Compound & Space group & System & Functional & Calculated Eg [eV] \\
\hline
trigonal K2TiN2 & P-3m1 & (0001) biaxial strain, ε = +1.2% & HSE06 & 0.00 \\